ordered MgAgGaSe<sub>0.5</sub>S<sub>2.5</sub> (space group P1); HSE06 hybrid DFT; theoretical E<sub>g</sub> 2.0 eV
Ag4Pt2GaGe (space group P-6m2); r2SCAN+SOC; average volume per atom 18 Å³ per atom
Pb<sub>3</sub>Zn<sub>2</sub>Te<sub>5</sub> (space group I-4m2); DFT-LDA (remark: doubtful: the gap is so narrow that the bands may be inverted); electron band mass 1.14 m₀
RhPt2Zn (space group P4/mmm); SCAN; formation enthalpy -0.3 eV/atom
Cu<sub>2</sub>GaFeTe<sub>4</sub> (space group I-4); WC; DOS within ~0.2 eV of E<sub>F</sub> 0.593 states/eV per atom; near-E<sub>F</sub> spin polarization -25.98 %; largest local spin magnetic moment μ<sub>spin</sub> 3.071 μ_B
Cs2CaCl4 (space group I4/mmm); HLE16; one-third of the trace of the high-frequency dielectric tensor 2.146; zero-frequency electronic refractive index (directional average) 1.465; birefringence (n<sub>e</sub> − n<sub>o</sub>) 0.007
ordered ZnGe<sub>0.5</sub>Si<sub>0.5</sub>N<sub>2</sub> (space group I-4); AFQMC; cohesive energy 4.523 eV/atom
Ag<sub>2</sub>Bi<sub>2</sub>O<sub>2</sub>SSe (space group P4mm); rVV10; electron band mass 0.19 m₀
NaLa2TaS4O2 (space group P1); HSE06 hybrid DFT; theoretical E<sub>g</sub> 2.5 eV
ordered Hf<sub>0.5</sub>Ti<sub>0.5</sub>Al (space group P4/mmm), under +3% shear between [001] and [110]; HSE06 hybrid DFT (remark: without LO-TO splitting); highest-frequency Γ mode without LO–TO splitting 319 cm^-1
LaRuP (space group P6<sub>3</sub>/mmc); PBEsol+DMFT; highest long-lived on-site d-electron moment in the paramagnetic (PM) phase 0.138 μ_B; largest instantaneous d-shell magnetic moment 1.495 μ_B; quasiparticle mass renormalization 1.119
YMgB<sub>4</sub> (space group P6/mmm), superlattice, 1/1 stacking; PET-OMAD-S (machine-learned potential); modulus of rigidity (Hill average) 114.1 GPa; Young's modulus (Voigt–Reuss–Hill average) 266.4 GPa; C11 340.0 GPa; C12 26.88 GPa; C13 47.40 GPa; C33 280.7 GPa